First-principles data

We ran LDA on the (010) face of monoclinic MoVAs4 (space group Cm) (slab thickness = 6.5 Å) (remark: doubtful: it includes the strain energy of another functional's geometry) and found that its specific surface energy is 1.78 J m-2. We ran PBEsol+D3 on the (001) face of orthorhombic mercury selenide (space group Pmmn) (slab thickness = 19.2 Å) (remark: doubtful: it includes the strain energy of another functional's geometry) and found that its specific surface energy is 0.36 J m-2. When the (11-20) surface of SrCuSb (space group P63/mmc) (8.9 Å film) is calculated with r²SCAN, the specific surface energy is 0.83 J m-2. When the (100) surface of Ag2Ga2SSe3 (space group C2) (10.9 Å film) is calculated with HSE, the specific surface energy is 0.58 J m-2. When the (010) surface of HgSn3SbAs (space group P21/m) (8.2 Å film) is calculated with MACE-MPA-0 (machine-learned potential), the specific surface energy is 0.27 J m-2. We ran HSE on the (010) surface of Ti5NbCo6 (space group Immm) (9.7 Å film) (remark: doubtful: it includes the strain energy of another functional's geometry) and found that its specific surface energy is 2.91 J m-2. When the (100) face of orthorhombic Pd3Ti2 (space group Cmcm) (slab thickness = 7.0 Å) is calculated with r²SCAN, the specific surface energy is 1.94 J m-2. When the (001) face of orthorhombic NbScB3 (space group Cmcm) (slab thickness = 9.3 Å) is calculated with r²SCAN, the specific surface energy is 3.30 J m-2. We ran r²SCAN on the (101) face of tetragonal lanthanum tantalate (space group I41/a) (slab thickness = 4.9 Å) and found that its specific surface energy is 0.95 J m-2. We ran LDA on the (100) face of orthorhombic BaSrCdPBi (space group Cmc21) (slab thickness = 9.2 Å) (remark: doubtful: it includes the strain energy of another functional's geometry) and found that its specific surface energy is 0.77 J m-2. When the (100) surface of BaCu2Sb2 (space group P4/nmm) (6.9 Å film) is calculated with GGA-PBEsol, the specific surface energy is 0.69 J m-2. When the (110) face of tetragonal GaGe2Sb (space group I-42d) (slab thickness = 6.3 Å) is calculated with r2SCAN+SOC (remark: doubtful: it includes the strain energy of another functional's geometry), the specific surface energy is 0.74 J m-2. When the (110) face of tetragonal In5Rh4Ir (space group P4/mmm) (slab thickness = 8.8 Å) is calculated with r²SCAN, the specific surface energy is 1.35 J m-2. When the (0001) face of hexagonal titanium digermanide (space group P6222) (slab thickness = 11.3 Å) is calculated with LDA, the specific surface energy is 1.83 J m-2. We ran HSE on the (11-20) face of hexagonal GaBa (space group P63/mmc) (slab thickness = 8.4 Å) (remark: doubtful: it includes the strain energy of another functional's geometry) and found that its specific surface energy is 0.55 J m-2. We ran MACE-MPA-0 (machine-learned potential) on the (100) face of tetragonal Ni7TaAs2 (space group I4/mmm) (slab thickness = 3.7 Å) and found that its specific surface energy is 1.63 J m-2. We ran GGA-PBEsol on the (11-20) surface of MgHg3SeTe3 (space group R3m) (11.3 Å film) and found that its specific surface energy is 0.21 J m-2. When the (100) face of orthorhombic La4SSe5 (space group Immm) (slab thickness = 4.3 Å) is calculated with PET-OMat-S (machine-learned potential), the specific surface energy is 0.52 J m-2. When the (001) face of monoclinic Mo3V8 (space group C2/m) (slab thickness = 11.3 Å) is calculated with r²SCAN, the specific surface energy is 3.10 J m-2. We ran MS0 on the (100) face of tetragonal strontium hydride fluoride (space group P4/nmm) (slab thickness = 14.3 Å) and found that its specific surface energy is 0.55 J m-2. When the (010) face of orthorhombic SnSi3CGe3 (space group Amm2) (slab thickness = 16.5 Å) is calculated with GGA-PBEsol (remark: doubtful: the cells may differ in a second way, such as a distortion that only some of them made, so their differences needn't come from the stated change), the specific surface energy is 0.49 J m-2. We ran r2SCAN+SOC on the (100) face of tetragonal Pt8Sb (space group I4/mmm) (slab thickness = 8.4 Å) (remark: doubtful: it includes the strain energy of another functional's geometry) and found that its specific surface energy is 1.88 J m-2. When the (110) surface of TaRuCoZn (space group F-43m) (16.9 Å film) is calculated with LDA (remark: doubtful: it includes the strain energy of another functional's geometry), the specific surface energy is 2.79 J m-2. We ran r²SCAN on the (10-10) face of hexagonal Ga3RhIr2Mg3 (space group P-62m) (slab thickness = 18.8 Å) and found that its specific surface energy is 1.66 J m-2. When the (010) face of monoclinic Bi3Y6TeSe2 (space group C2/m) (slab thickness = 19.2 Å) is calculated with r2SCAN+SOC, the specific surface energy is 0.97 J m-2. When the (11-20) face of hexagonal CuSrGe (space group P63/mmc) (slab thickness = 6.2 Å) is calculated with HISS (remark: doubtful: it includes the strain energy of another functional's geometry), the specific surface energy is 0.93 J m-2. We ran LDA on the (100) face of tetragonal SnMgNa2Se4 (space group I-4) (slab thickness = 6.9 Å) (remark: doubtful: it includes the strain energy of another functional's geometry) and found that its specific surface energy is 0.42 J m-2. When the (010) face of orthorhombic PtTa5 (space group Cmmm) (slab thickness = 13.5 Å) is calculated with MACE-MPA-0 (machine-learned potential), the specific surface energy is 2.75 J m-2. When the (100) face of tetragonal AuPtLaSi2 (space group P4/nmm) (slab thickness = 12.9 Å) is calculated with AM05 (remark: doubtful: it includes the strain energy of another functional's geometry), the specific surface energy is 1.52 J m-2. When the (001) face of tetragonal CoHf2N2 (space group I4/mmm) (slab thickness = 11.6 Å) is calculated with GGA-PBEsol, the specific surface energy is 1.68 J m-2. We ran GGA-PBEsol on the (11-20) surface of Sc2SeS (space group P63/mmc) (3.7 Å film) and found that its specific surface energy is 0.95 J m-2. We ran BEEF-vdW on the (100) face of tetragonal Zn4MgSe5 (space group I-4) (slab thickness = 4.5 Å) (remark: doubtful: it includes the strain energy of another functional's geometry) and found that its specific surface energy is 0.56 J m-2.